Simulation summary

Q: What does PBEsol give for AuAlGa (F-43m, cubic) (1 + 1 superlattice)?
A: The electronic mean free path ℓ at 300 K is 14.20 nm.

Task: estimate the r2SCAN result for TiNbMo2 (Fm-3m).
Answer: electronic mean free path ℓ at 300 K 4.436 nm

Task: estimate the PBEsol result for fluorite-type PtGa2 (Fm-3m, cubic) (on the lattice of AuGa2).
Answer: electronic mean free path ℓ at 300 K 5.599 nm

Q: What does PBEsol give for ZrNbMo2 (Fm-3m, cubic)?
A: The electronic mean free path ℓ at 300 K is 5.588 nm.

Q: What does PBEsol give for NaCl-type scandium monosulfide?
A: The electronic mean free path ℓ at 300 K is 3.144 nm.

Task: estimate the PBEsol result for beta-LiAl (Fd-3m) (at 20 GPa).
Answer: electronic mean free path ℓ at 300 K 16.31 nm

Task: estimate the PBEsol result for Ca3SiN (Pm-3m, cubic) (on the lattice of Ca3GeN).
Answer: electronic mean free path ℓ at 300 K 3.657 nm

Q: What does PBEsol give for rocksalt hafnium nitride (Fm-3m, cubic) (at 20 GPa)?
A: The electronic mean free path ℓ at 300 K is 7.527 nm.

Task: estimate the PBEsol result for vanadium (Im-3m, cubic) (at 8 GPa).
Answer: electronic mean free path ℓ at 300 K 1.783 nm

Q: What does PBEsol give for rock-salt YSe (Fm-3m)?
A: The electronic mean free path ℓ at 300 K is 3.601 nm.

Task: estimate the PBEsol result for hcp Zn (P63/mmc).
Answer: electronic mean free path ℓ at 300 K 18.57 nm

Task: estimate the PBEsol result for NbW7 (Im-3m, cubic).
Answer: electronic mean free path ℓ at 300 K 22.39 nm

Task: estimate the PBEsol result for TaWN2 (P-6m2, hexagonal).
Answer: electronic mean free path ℓ at 300 K 3.410 nm

Task: estimate the PBEsol result for rock-salt YS (Fm-3m).
Answer: electronic mean free path ℓ at 300 K 5.135 nm

Q: What does PBEsol give for B2 RhY (Pm-3m, cubic)?
A: The electronic mean free path ℓ at 300 K is 22.14 nm.